Simulation summary

DFT-r2SCAN gives an O atom (bonded to 2 In and 1 Ga; to 3 In and 1 Ga without the defect; 3.70 Å from the defect) at an O vacancy (charge +2; the missing O was bonded to 3 In and 1 Ga; nearest metals In at 2.2 Å, Ga at 2.4 Å, In at 2.4 Å, In at 2.6 Å and Ga at 3.4 Å) in amorphous InGaZnO4 (remark: such values missed their lab check; a learned potential made the glass) a quadrupole coupling C_Q of ¹⁷O of 4.73 MHz and a field-gradient asymmetry η of 0.39.